r2SCAN+SOC run on Y₂SH₄ [R3̄m] finished: directionally averaged hole effective mass (harmonic mean) = 0.143 m₀
vdW-DF-cx run on IrSnSe₄ [C2/m] finished: N(E) within ~0.2 eV of EF = 0.629 states/eV per atom
HSE06 run on LaFe2Al [R-3m] (remark: doubtful) finished: heat of formation = 0.0 eV per atom
PBEsol run on CaZn₃SSe₃ [P3m1] finished: mean electronic dielectric constant ε∞ = 6.279, direction-averaged n(0) = 2.506
EAM (force field) run on TaW₂Mo [Imm2] finished: frequency of the lowest Γ-point optical mode (negative values denote imaginary frequencies) = 123.5 cm⁻¹
r²SCAN run on rock-salt GaN [Fm-3m] finished: frequency of the highest optical mode at Γ in the computed cell = 264.2 cm⁻¹
r²SCAN run on LiCd₂AlS₄ [I4̄2m] finished: mean atomic volume = 23 Å³/atom
r²SCAN run on ordered Cs₀.₅Rb₀.₅MgBi [P4mm] finished: mean atomic volume = 38 Å³/atom
rSCAN run on L12 AuAg3 [Pm-3m] finished: mean atomic volume = 17 Å³/atom
PET-OMAD-S (machine-learned potential) run on HfCuGaAl [Pmmm] finished: heat of formation = -0.4 eV per atom
PBEsol run on MgZr₂C [R3̄m] finished: mean atomic volume = 18 Å³/atom
r²SCAN run on Ca₂HfS₄ [I4/mmm] finished: heat of formation = -1.9 eV per atom
revTPSS run on TiNb2Sb [Ama2] (remark: doubtful: it includes the strain energy of another functional's geometry) finished: heat of formation = -0.4 eV per atom
PBEsol run on HfSiC₂ [P6₃mc] (remark: without LO-TO splitting) finished: highest-frequency Γ mode without LO–TO splitting = 842 cm⁻¹
HISS run on YNiAuZn [R3m] finished: calculated VBM–CBM gap = 0.0 eV
HSE12s run on anti-ThCr2Si2-type La₂BiO₂ finished: N(E) within ~0.2 eV of EF = 0.129 states/eV per atom